{"formula": "BaSn2Te3", "sg": "P-3m1", "xc": "MS-B86bl", "V/N [A^3/atom]": 36.3}
{"formula": "rhombohedral ordered Sc0.5Al0.5N", "sg": "No. 166", "case": "at 16 GPa", "xc": "CHGNet 0.3.0+D3(BJ) (machine-learned potential)", "V/N [A^3/atom]": 9.0}
{"formula": "orthorhombic FH2Li3", "sg": "No. 71", "xc": "PET-MAD-S 1.6 (machine-learned potential)", "polycrystalline shear modulus in the Voigt-Reuss-Hill approximation [GPa]": 46.00, "Young's modulus (Voigt–Reuss–Hill average) [GPa]": 104.1, "polycrystalline Poisson's ratio ν (Hill average)": 0.131, "polycrystalline P-wave velocity [km s⁻¹]": 8.659, "v_t (polycrystal) [km s⁻¹]": 5.641, "elastic Debye temperature θ_D [K]": 920.3}
{"formula": "tetragonal NZr2", "sg": "No. 141", "xc": "rev-vdW-DF2", "electronic DOS in a window of about ±0.2 eV centered on the Fermi energy [states/eV per atom]": 0.428}
{"formula": "SrMgPtGe2", "sg": "I-4m2", "case": "+1.5% biaxial strain in the (001) plane", "xc": "r2SCAN meta-GGA", "frequency of the lowest Γ-point optical mode (negative values denote imaginary frequencies) [cm⁻¹]": 64.00}
{"formula": "tetragonal Ge2HfO8Zr", "sg": "No. 82", "xc": "DFT (PBEsol)", "E_f [eV atom⁻¹]": -2.72}
{"formula": "TaV5Rh2", "sg": "P-4m2", "xc": "DFT (PBEsol)", "room-temperature resistivity [uOhm cm]": 33.0}
{"formula": "tetragonal GeNi2Pd2Si", "sg": "No. 99", "xc": "DFT (PBEsol)", "electronic DOS in a window of about ±0.2 eV centered on the Fermi energy [states/eV per atom]": 0.154, "polycrystalline shear modulus in the Voigt-Reuss-Hill approximation [GPa]": 66.49, "Young's modulus (Voigt–Reuss–Hill average) [GPa]": 179.2, "second-order elastic constant C11 [GPa]": 242.7, "second-order elastic constant C12 [GPa]": 180.4, "second-order elastic constant C13 [GPa]": 147.4}
{"formula": "Ba2AlO3Br", "sg": "P4/nmm", "xc": "PBEsol+D3(BJ)", "harmonic average of the effective mass of holes over crystal directions [m0]": 1.481}
{"formula": "SrPt3Al2", "sg": "P6/mmm", "xc": "HSE06 hybrid DFT", "frequency of the lowest Γ-point optical mode (negative values denote imaginary frequencies) [cm⁻¹]": 48.56}
{"formula": "trigonal As2LaPt2Sr", "sg": "No. 164", "xc": "PET-OMat-S (machine-learned potential)", "frequency of the lowest Γ-point optical mode (negative values denote imaginary frequencies) [cm⁻¹]": 52.60}
{"formula": "tetragonal BaLi2O4Sn", "sg": "No. 121", "xc": "DFT (PBEsol)", "V/N [A^3/atom]": 13.8}
{"formula": "cubic F3InMg", "sg": "No. 221", "xc": "r2SCAN meta-GGA", "harmonic average of the effective mass of holes over crystal directions [m0]": 1.407}
{"formula": "monoclinic CdLi2Se3SiTe", "sg": "No. 8", "xc": "PET-MAD-S 1.6 (machine-learned potential)", "V/N [A^3/atom]": 25.4}
{"formula": "cubic Hf3Si", "sg": "No. 221", "case": "on the lattice of Ti3Si", "xc": "MS-B86bl", "electronic DOS in a window of about ±0.2 eV centered on the Fermi energy [states/eV per atom]": 0.812, "avg. Fermi velocity v_F [10⁵ m/s]": 4.591}
{"formula": "tetragonal Au2Mg2Y", "sg": "No. 139", "xc": "MACE-MPA-0 (machine-learned potential)", "frequency of the lowest Γ-point optical mode (negative values denote imaginary frequencies) [cm⁻¹]": 57.38}
{"formula": "hexagonal SnTi2", "sg": "No. 194", "xc": "DFT (PBEsol)", "bulk modulus B_0 [GPa]": 126}
{"formula": "monoclinic ordered Sn0.25Si0.75", "sg": "No. 8", "case": "+3% biaxial strain in the (001) plane", "xc": "r2SCAN meta-GGA", "remark": "without LO-TO splitting", "highest Γ-point phonon frequency [cm⁻¹]": 462}
{"formula": "hexagonal N2SZr3", "sg": "No. 194", "xc": "DFT (PBEsol)", "calculated band gap [eV]": 0.00}
{"formula": "CaRh3InGe", "sg": "P-6m2", "xc": "r2SCAN meta-GGA", "ρ_calc [g/cm^3]": 8.006, "average nearest-neighbor distance [Å]": 2.653, "lattice parameter a [Å]": 5.767, "length of lattice vector c [Å]": 3.862, "mean distance between the indium site and the 6 closest atoms [Å]": 2.605}
{"formula": "monoclinic As3Ba2Mn2Ni2Sb", "sg": "No. 5", "xc": "SevenNet-l3i5 (machine-learned potential)", "elastic Debye temperature θ_D [K]": 188.8}
{"formula": "tetragonal Ge3Mo2", "sg": "No. 139", "xc": "r2SCAN meta-GGA", "ρ_calc [g/cm^3]": 9.020, "average nearest-neighbor distance [Å]": 2.673, "lattice parameter a [Å]": 3.249, "length of lattice vector c [Å]": 14.29, "mean distance between the molybdenum site and the 14 closest atoms [Å]": 2.882}
{"formula": "2H-Ag", "xc": "DFT (PBEsol)", "remark": "without LO-TO splitting", "highest Γ-point phonon frequency [cm⁻¹]": 173}
{"formula": "trigonal CdHg5S4Te2", "sg": "No. 156", "xc": "SevenNet-0 (machine-learned potential)", "polycrystalline shear modulus in the Voigt-Reuss-Hill approximation [GPa]": 9.64, "Young's modulus (Voigt–Reuss–Hill average) [GPa]": 26.81, "second-order elastic constant C11 [GPa]": 51.60, "second-order elastic constant C12 [GPa]": 34.74, "second-order elastic constant C13 [GPa]": 31.58, "second-order elastic constant C33 [GPa]": 66.75}